DFT results

DFT-PBEsol gives HfN3TiV [#156] (under 8 GPa pressure) a V/N of 9.5 A^3/atom.